DD-PBE0 on HSE06 geometries run on monoclinic ZrO₂ (space group P2₁/c, No. 14), (F(O)–Ga(Zr)) defect complex, charge +1, spin 1/2, on the O site with 3 Zr at a mean 2.09 Å, about C1 symmetry, nucleus: Zr with 7 O at 2.03 to 2.30 Å, 2.3 Å from the atom with the most spin (remark: a lower, rearranged state exists) finished: ⁹¹Zr nuclear quadrupole coupling constant (NQCC) = -29.6 MHz, net unpaired spin inside the atomic Voronoi polyhedron = -0.010 electrons